Simulation summary

formula & space group & system & functional & remark & result \\
\hline
Y$_6$Ge$_2$BiTe$_3$ & C2/m, No. 12 & point defect $\mathrm{Bi_{Te}}^{0}$ (site 1 of 2), calculated in a cell of 36 atoms & PBEsol & doubtful: it relaxed to a cell whose proportions differ from the given one's by over 8% & density of electronic states g(E) within roughly 0.4 eV on either side of the Fermi level 0.216 states/eV per atom \\
CuCNS & P6$_3$mc, No. 186 & point defect $\mathrm{Zr_{Cu}}$, 1 of 8 replaced & PBEsol & - & net μ$_{spin}$ per cell 3 μ_B; largest on-site spin moment 0.694 μ_B \\
Cd$_4$ZnS$_3$Se$_2$ & Cm, No. 8 & (010) slab, film thickness 8.2 Å & HSE06 & - & valence band maximum below the vacuum level 6.47 eV \\
NiPtPd$_4$Tl$_2$ & Cmmm, No. 65 & - & PBEsol & - & theoretical band gap 0.00 eV \\